HSE06-D3(BJ)//r2SCAN+rVV10 predicts that the reaction Si2H6(g) → SiH3* + SiH3* (dissociative adsorption; SiH3 goes to the Al adatom and SiH3 to the Al rest atom) at an adatom and the nearest rest atom (bare Al and bare Al) on clean AlN(0001)-2×2 with Al adatoms (1.00 nm² cell) (remark: not checked against measurements; one fragment hasn't reached its own site; other bonds change too; the product isn't quite the equation's) has an energy change on forming the product from the separated reactants of -2.07 eV.

rev-vdW-DF2//r2SCAN+rVV10 gives the reaction Ti(OiPr)4 → Ti(OiPr)3* + OiPr* (dissociative adsorption) on adsorbate-free TiN(100) (surface cell area 1.16 nm²) (remark: not checked against measurements; a structure isn't fully relaxed) an E<sub>rxn</sub> (product vs. separated reactants) of -2.64 eV.

optB88-vdW//rev-vdW-DF2 gives the reaction N2O* → N2* + O* on Rh(111) precovered with 3.0 CH2CHCH2 per nm² (1.01 nm² cell) (remark: not checked against measurements) a reaction energy E<sub>rxn</sub>, non-interacting separate adsorbates of -2.37 eV.

optB88-vdW//rev-vdW-DF2 predicts that the reaction HfCp(NH)Cl* → Hf(NH)Cl* + (Cp)* on Hf/N-terminated HfN(100) (remark: this method puts whole depositions too far uphill) has a reaction energy E<sub>rxn</sub>, non-interacting separate adsorbates of 0.36 eV.